Simulation summary

PET-MAD-S 1.6 (machine-learned potential) gives a neutral F vacancy in Tl2PdCuF6 [I4/mmm] (30-atom supercell, elemental reference states) a ΔEf of 3.04 eV.